Computed values

* initially bare Mo(110), then modified (added H: 3.6 per nm²), recoil ejection of MoH from the surface, kick along the outward normal to the group MoH as a whole with ligands that it shared with its neighbours, which has 10 Mo-Mo and 2 H-Mo bonds to the surface and whose Mo lies 1.07 Å below the highest atom, 0.84 nm² cell at 0 K, one trajectory after a recoil of 8.011 eV: r2SCAN molecular dynamics trajectory angle to the surface normal upon detachment of the molybdenum 10 degrees, E_kin,∥(Mo) on clearing the surface 0.01 eV, kinetic energy Ek of the slab as the molybdenum atom comes free of the surface 0.25 eV, largest substrate-atom displacement u_max at the instant the emitted Mo gets clear 0.17 Å
* H-terminated Si₀.₅Ge₀.₅(100)-(2×1), one H per dimer atom, with F replacing H at 4.9 nm⁻², recoil ejection of F from the surface, 5.167 eV F recoil perpendicular to and away from the surface, outermost site, 1 F–Si surface bond, cell area 1.22 nm², 0 K, one run: r2SCAN molecular dynamics (remark: may be off, as the trajectory didn't conserve energy well) emission angle θ with respect to the surface normal as the F₃Si comes clear 35 degrees, in-plane centre-of-mass kinetic energy of the F₃Si group as it comes free 0.08 eV, kinetic energy of the F₃Si group about its centre of mass as it comes free 1.35 eV, total kinetic energy of the slab atoms at the moment the F₃Si comes clear 0.17 eV, maximum atomic displacement in the slab as the F₃Si clears the surface 0.19 Å